Simulation summary

compound & space group & case & method & remark & log10 of the solubility in He atoms per host atom (100 °C) & log10 of the solubility in He atoms per host atom (400 °C) & log10 of the solubility in He atoms per host atom (800 °C) \\
\hline
nickel disilicide & Fm$\bar{3}$m & He in an interstitial position (He$_{\mathrm{i}}$), in equilibrium with helium at 1 bar, assuming no compound precipitates & RPBE on rescaled r2SCAN geometries & not checked against measurements & -31.8 & -20.8 & -15.6 \\
tungsten mononitride & Pm$\bar{3}$m & He in an interstitial position (He$_{\mathrm{i}}$), in equilibrium with helium at 1 bar, assuming no compound precipitates & PBEsol on rescaled r2SCAN geometries & not checked against measurements & -26.8 & -18.1 & -14.1 \\
zirconium nitride & Fm$\bar{3}$m & He in an interstitial position (He$_{\mathrm{i}}$), in equilibrium with helium at 1 bar, assuming no compound precipitates & RPBE on rescaled r2SCAN geometries & not checked against measurements & -63.8 & -38.3 & -26.5 \\